Computed values

We ran r2SCAN on a neutral Zr vacancy in a sheet of ZrVTe4 (supercell size: 36 atoms) and found that its work function is 5.31 eV.

We ran HISS on InRhO3 perovskite(100) surface (t_film = 5.4 Å) and found that its calculated smallest direct gap is 2.363 eV.

When a neutral Al-on-Ga antisite (site 1 of 2) in In3Ga2Al3N8 in #35 (supercell size: 32 atoms) is calculated with DD-PBE0, the calculated widest gap near the Fermi level is 2.262 eV and the calculated gap between filled and empty levels is 2.262 eV.

When a neutral Ca vacancy (6-fold site) in Ca3Zn in #63 (supercell size: 24 atoms) is calculated with r2SCAN+D3(BJ), the density of states within about 0.4 eV of the Fermi level is 0.973 states/eV per atom.